First-principles data

[GGA-PBE] HfZr4TiN6 (space group Cm), (100)-plane biaxial strain: -3.6%, cell clamped out of plane: density of electronic states g(E) within roughly 0.4 eV on either side of the Fermi level = 0.279 states/eV per atom, strain energy per atom = 60.73 meV per atom, mean biaxial stress (tension positive) = -25.36 GPa
[r²SCAN] TaNb5C6 (space group P-6), -1% (0001) biaxial strain: density of electronic states g(E) within roughly 0.4 eV on either side of the Fermi level = 0.469 states/eV per atom, strain energy per atom = 2.626 meV per atom, mean biaxial stress (tension positive) = -3.669 GPa
[GGA-PBEsol] W3MoGeSi7 (space group Cm), (001)-plane biaxial strain: +3.6%, cell clamped out of plane: density of electronic states g(E) within roughly 0.4 eV on either side of the Fermi level = 0.171 states/eV per atom, strain energy per atom = 55.49 meV per atom, mean biaxial stress (tension positive) = 16.74 GPa
[RPBE] Ti2C (space group Fd-3m): density of electronic states g(E) within roughly 0.4 eV on either side of the Fermi level = 0.523 states/eV per atom
[GGA-PBEsol] Pb3CdSn2S6 (space group Cmmm), (100)-plane biaxial strain: +1.5%, cell clamped out of plane (remark: doubtful: the average over energy may be far from the value at the Fermi level itself, and can even change the other way): density of electronic states g(E) within roughly 0.4 eV on either side of the Fermi level = 0.053 states/eV per atom
[rSCAN] D88 Ti5Si3: density of electronic states g(E) within roughly 0.4 eV on either side of the Fermi level = 0.591 states/eV per atom
[r²SCAN+rVV10] In4SeS (space group P3m1): density of electronic states g(E) within roughly 0.4 eV on either side of the Fermi level = 0.260 states/eV per atom
[r²SCAN+rVV10] HfZrTa2Te8 (space group P2/m): density of electronic states g(E) within roughly 0.4 eV on either side of the Fermi level = 0.435 states/eV per atom
[LDA] Sc3B5N8 (space group P3m1), on the lattice of Al3B5N8: density of electronic states g(E) within roughly 0.4 eV on either side of the Fermi level = 0.269 states/eV per atom
[WC] NbTi3O8 (space group P2/m) (remark: doubtful): density of electronic states g(E) within roughly 0.4 eV on either side of the Fermi level = 0.319 states/eV per atom
[GGA-PBEsol] CoCuRh4O8 (space group F-43m), uniaxial strain ∥ [001]: -2.25% (remark: doubtful): density of electronic states g(E) within roughly 0.4 eV on either side of the Fermi level = 0.435 states/eV per atom, spin polarization near EF = -27.52 %
[GGA-PBEsol] HfTaMoC3 (space group P-3m1), uniaxial strain ∥ [11-20]: -0.75%: density of electronic states g(E) within roughly 0.4 eV on either side of the Fermi level = 0.345 states/eV per atom, strain energy per atom = 1.062 meV per atom, axial stress under uniaxial loading (tensile positive) = -3.565 GPa